Crystal; Space group; System; Method; Result
K4 O11 Ta2 Ti2; #8; -; r2SCAN+U; volume 14.5 Å³ per atom
Ba3 O9 Sr1 Ta2; #150; -; DFT-r2SCAN; "density 7.19 g/cm³; energy above competing phases -33 meV/atom; cohesive energy 6.57 eV/atom"
RbCoF3; Pm-3m; -; PBEsol+U+V; "d share of the valence-band top by PBEsol+U+V 49 %; mean U by linear response 7.23 eV; mean V to the ligands by linear response 1.26 eV"
Cs5 Pb8 Pd2; #65; -; r2SCAN+rVV10; net moment 0.00 μB per atom
Co1 F4; #148; element: Li; r2SCAN+U; "mean voltage of filling it with Li 7.04 V; capacity on filling it with Li 65 mAh/g"
Na3GeSe3; P21/c; ion: Na, by: vacancy, directions: 1; a learned potential (on structures that it relaxed and DFT didn't); migration barrier for Na by vacancies, by a learned potential 0.24 eV
As1 Cd1 F1 O2; #129; -; DFT-r2SCAN; energy of formation -1.45 eV per atom
N1 Ti9; #182; -; DFT-r2SCAN; net moment 0.00 μB per atom
C3 Mg2; #43; -; r2SCAN+rVV10; volume 12.2 Å³ per atom
Au3 Rb1 Se2; #164; -; DFT-r2SCAN; computed band gap 1.81 eV
SrBeCm2O5; C2; -; DFT-r2SCAN; energy of formation -3.24 eV per atom
Ga1 Ir2 Zr1; #139; -; DFT-PBE; "density 14.07 g/cm³; cohesive energy 6.62 eV/atom; states at Fermi level 0.26 per eV per atom"